monoclinic HfO2, substitutional indium impurity at the hafnium site, net spin 1 μB at charge 0 and 0 μB at charge -1 by HISS (remark: the same atoms are lower as another defect; such values missed their lab check) => ħΩ (charge 0, 0/-1 configuration coordinate) 28 meV, E(q = -1, R_eq of q = 0) − E(q = -1, R_eq of q = -1) 1.58 eV, dimensionless Huang–Rhys coupling constant S for the defect relaxing in charge state -1 from its charge 0 geometry 45, ħΩ (charge -1, 0/-1 configuration coordinate) 31 meV, emission linewidth at 0 K for electron capture by the 0 charge state 0.60 eV